Calculated properties

- Cm₂Rh₃Cu (R-3m, No. 166): DFT-r2SCAN DOS at the Fermi level 0.80 per eV per atom
- MgZr₃N (Pm-3m, No. 221): DFT-r2SCAN interband ε2 at 0.5 eV 22, interband ε2 at 0.75 eV 33, interband ε2 at 1 eV 31, interband ε2 at 1.25 eV 23, interband ε2 at 1.5 eV 21, interband ε2 at 2 eV 16